When the dipolar dissociation (DD) channel e⁻ + GeClBr3 → Br⁻ + [GeClBr2]⁺ + e⁻ (gas phase) is calculated with PBE0-D3(BJ)//ωB97X-D3(BJ) (remark: not checked against measurements), the thermochemical reaction threshold ΔE(0 K) is 8.06 eV.